Calculated properties

## InGaZnO₄ quenched into the amorphous state at 3 K ps⁻¹, Zn atom (bonded to 4 O; 3.23 Å from the defect) at interstitial H (charge -1; as H on metal; nearest metals Zn at 1.7 Å, Zn at 1.9 Å, In at 2.2 Å, Ga at 2.7 Å and Ga at 3.1 Å)
HSE06 on r2SCAN geometries results
remark: such values missed their lab check; a learned potential made the glass; usually not the lowest form at this charge; includes a lasting rearrangement of the glass
quadrupole coupling C_Q of ⁶⁷Zn: -20.8 MHz